CdHgTe2 [P3m1], (11-20) surface, 11.7 Å film
functional: DFT (PBE)
E_vac − E_CBM: 4.27 eV

CuPt-type In₀.₅Ga₀.₅As
functional: HSEsol
calculated direct gap Eg,dir: 0.381 eV
experiment: In0.5Ga0.5As (alloy, F-43m): band gap = 0.72 eV (polycrystal, 300 K, direct, n = 5e16 to 2.5e18 cm-3, photoconductivity)